{"compound": "F7 N1 Si1", "space_group": "R3m", "method": "HSE06+D3", "net magnetic moment μ [μB per atom]": 0.0}
{"compound": "perovskite MnVO3", "space_group": "Pnma", "method": "r2SCAN+U, with HSE06's ε∞", "ε(0)": 70}
{"compound": "Be1 Bi2 O4", "space_group": "Fddd", "method": "B3LYP", "ε∞": 5.50, "lowest optical phonon frequency at Γ [cm-1]": -97, "highest zone-centre vibrational frequency including the LO shift [cm-1]": 825}
{"compound": "beryllium tungstate", "space_group": "I41/amd", "method": "HSE06 hybrid DFT", "computed smallest direct band-gap energy Eg,dir [eV]": 3.85, "computed band gap with SOC [eV]": 3.64, "ρ_calc [g cm⁻³]": 7.99, "decomposition energy ΔEd (compound minus competing phases) [meV per atom]": 132}
{"compound": "As4 Fe2 Ir1 Ni1 Ta1 Ti3", "space_group": "P2", "method": "HSE06 hybrid DFT", "computed smallest direct band-gap energy Eg,dir [eV]": 1.70}
{"compound": "Pb1 S3 Sc1", "space_group": "R-3", "method": "r2SCAN meta-GGA", "ΔHf [eV/atom]": -1.2}
{"compound": "Lu1 Nd1 O6 Sc2", "space_group": "Pmc21", "system": "(010)-oriented surface", "method": "r2SCAN meta-GGA", "surface energy [J m-2]": 1.4}
{"compound": "Ge3 Mn1 O8", "space_group": "Immm", "method": "r2SCAN meta-GGA", "net magnetic moment μ [μB per atom]": 0.0}
{"compound": "Cs2LiCu5Se6", "space_group": "P-4m2", "method": "r2SCAN meta-GGA", "net magnetic moment μ [μB per atom]": 0.0}
{"compound": "Zr6S", "space_group": "F222", "system": "wavelength: 633, thickness: 10", "method": "r2SCAN meta-GGA", "average C_abs/V of a small sphere in water (λ = 400–700 nm) [μm² per μm³]": 14.2, "average C_abs/V of a small sphere in water (λ = 700–1350 nm) [μm² per μm³]": 4.3, "⟨ε2^inter⟩ (λ = 800–2500 nm)": 51.2}
{"compound": "B2 Mg1 O8 Si2", "space_group": "Pnma", "method": "r2SCAN meta-GGA", "net magnetic moment μ [μB per atom]": 0.0}
{"compound": "Li3B3Te2O12", "space_group": "Ia-3d", "method": "r2SCAN meta-GGA", "cell volume per atom [Å³/atom]": 9}